Computed values

1. SrRh2Al2 (space group P4/nmm): r²SCAN nearest neighbours (Rh–Al) 2.47 Å, nearest neighbours (Sr–Rh) 3.24 Å